First-principles data

According to r2SCAN, Rh-site Fe (Fe_Rh) (site 2 of 2) in RhSi₃As₂ (P1) (1 out of 6) has a unit cell dimension a of 5.244 angstrom, a b-axis length of 5.681 angstrom, a cell length c of 7.717 angstrom, an average distance from the impurity site to the 6 nearest atoms of 2.387 angstrom and a relative variation of the volume per atom of -0.791 %. At the PBEsol level, GaNb₄Te₆Se₂ (Imm2) shows a N(E) within ~0.4 eV of E_F of 0.513 states/eV per atom. According to HSE06, a neutral Cu interstitial in In5Al3P8 (Cm) (32-atom cell) has a calculated width of the largest electronic gap close to E_F of 1.043 eV and a calculated energy separation between the highest filled and lowest empty states of 0.000 eV. At the HISS level, KCr3O8 (P-1) shows a calculated width of the largest electronic gap close to E_F of 3.755 eV, a calculated energy separation between the highest filled and lowest empty states of 3.755 eV and a largest on-site spin moment of 2.560 Bohr magnetons. According to CAM-B3LYP, In₆P₃AsSb₂ (Pm) has a calculated width of the largest electronic gap close to E_F of 2.628 eV and a calculated energy separation between the highest filled and lowest empty states of 2.628 eV. At the r2SCAN+SOC level, an InCuAuPt(1 0 0) slab (I-4m2) (9.9-Å-thick slab) shows a work function φ of 4.4 eV. At the r2SCAN level, the (10-10) surface of LaScPd2Ga2 (P-3m1) (3.8 Å film) shows a γ_surf of 1.5 J/m2. At the evGW0@r2SCAN level, PtPdFe₂Ti₄Sb₄ (I-4) shows a calculated E_g of 1.0 eV. According to r2SCAN, a Sn₂In₃RhLa₃(10-10) slab (P-62m) (13.3-Å-thick slab) has a N(E) within ~0.2 eV of E_F of 0.506 states/eV per atom. According to PBEsol, MgLaZnIn (F-43m) has a G_Hill of 26.47 GPa, a polycrystalline Young's modulus (Hill) of 68.51 GPa, a second-order elastic constant C11 of 88.84 GPa, a second-order elastic constant C12 of 38.80 GPa, a second-order elastic constant C44 of 27.48 GPa and a Hill-averaged Poisson ratio of 0.294. According to PBEsol, In₃CuPd₂La₃ (P-62m) has an average volume per atom of 23 Å^3/atom. According to MACE-MPA-0 (machine-learned potential), a neutral Ti antisite on the Ge site (Ti_Ge) (next to 5 Ge, 2 Mo and 3 Ti) in Mo₂TiGe₆ (C222) (vs. pure elements, 36 atoms/cell) has an E_f of -0.2 eV. At the r2SCAN+SOC level, Si-site As (As_Si) in Sc₃SiC (Pm-3m) (1 out of 7) shows a N(E) within ~0.4 eV of E_F of 0.454 states/eV per atom. According to optB88-vdW, Cd substituting for Cu in Pt2CuAl (P4/mmm) (1 in 8) has a N(E) within ~0.4 eV of E_F of 0.208 states/eV per atom. At the PET-MAD-S 1.6 (machine-learned potential) level, the (010) surface of Ti2Nb3N5 (C2/m) (8.6 Å film) shows a γ_surf of 1.0 J/m2. According to HSE06, Sn₆Au₃Ni₂Co (C2/m) has a N(E) within ~0.4 eV of E_F of 0.348 states/eV per atom, a G_Hill of 45.44 GPa, a polycrystalline Young's modulus (Hill) of 120.1 GPa and a Hill-averaged Poisson ratio of 0.321. According to LDA, P substituting for S (site 1 of 2) in Hf3ZrS2Se6 (P3m1) (1 in 8) (remark: doubtful: it includes the strain energy of another functional's geometry) has a substitution energy of 2.4 eV. At the HSE12s level, the (110) surface of ScAgZn2 (Fm-3m) (18.0 Å film) shows a work function φ of 3.9 eV. At the optPBE-vdW level, Pt-site Ni (Ni_Pt) in Pt₂Nb (Immm) (1 out of 18) shows a substitution energy of 0.7 eV. According to r2SCAN+rVV10, a FeSrO₂Cl(1 1 0) slab (C2/m) (10.8-Å-thick slab) (remark: not the ground state; doubtful: it includes the strain energy of another functional's geometry) has a γ_surf of 0.9 J/m2. At the BEEF-vdW level, the (001) surface of CsTiTe2 (C2/c) (11.8 Å film) shows an ionization potential (IP) of 4.2 eV. At the PET-OMAD-S (machine-learned potential) level, zinc-blende ZnS (F-43m) shows a B_0 of 76 GPa. In experiments on it, the bulk modulus is 76.6 GPa (β). At the r2SCAN+D3(BJ) level, a two-dimensional (2D) nanosheet of Mo₂NbTa₂S₁₀ (Cm) (1L nanosheet) shows a ⟨d_NN⟩ of 2.430 angstrom, a thickness t measured between outermost atomic centres of 3.130 angstrom, a unit cell dimension a of 3.277 angstrom and a b-axis length of 28.37 angstrom. At the r2SCAN level, a neutral vacant S site (Va_S) (site 2 of 2) in Hf₄BaS₈ (R-3m) (26-atom simulation cell) shows an average outward displacement of the defect's nearest neighbors of -0.039 angstrom and a largest atomic shift in the host crystal of 0.216 angstrom. At the HSE06 level, a neutral vacant Au site (Va_Au) in AuCaAs (P6₃mc) (vs. pure elements, 24 atoms/cell) (remark: doubtful: it includes the strain energy of another functional's geometry) shows an E_f of 0.3 eV. According to LDA, a neutral As antisite on the S site (As_S) (6-fold site) in Bi₄As₂S₃ (P-3m1) (36-atom simulation cell) has a calculated width of the largest electronic gap close to E_F of 0.314 eV and a calculated energy separation between the highest filled and lowest empty states of 0.000 eV. At the rev-vdW-DF2 level, BiSbTe₃ (R3m) (remark: doubtful: the gap is so narrow that the bands may be crossed or inverted) shows a calculated E_g of 0.1 eV. At the r2SCAN+rVV10 level, As substituting for Al in NiAl2O4 (Fd-3m) (25% As) shows a N(E) within ~0.4 eV of E_F of 0.159 states/eV per atom, a DOS spin polarization near E_F of -93.37 %, a cell spin magnetic moment of 4 Bohr magnetons and a largest on-site spin moment of 1.643 Bohr magnetons. At the HSE06 level, Sn substituting for Ti in B11 TiAu (P4/nmm) (1 in 16) shows a substitution energy of 0.8 eV. According to HSE06, a neutral vacant Cl site (Va_Cl) (site 2 of 2) in Cs₄HCl₂Br (P2/m) (vs. pure elements, 32 atoms/cell) (remark: doubtful: it includes the strain energy of another functional's geometry) has an E_f of 4.5 eV. At the LDA level, Pd substituting for Pt in Ru4Pt (P63/mmc) (25% Pd) shows a N(E) within ~0.4 eV of E_F of 0.909 states/eV per atom. According to PET-OMat-S (machine-learned potential), a Zn₂MgS₂Te(1 0 0) slab (Imm2) (4.0-Å-thick slab) has a γ_surf of 0.2 J/m2.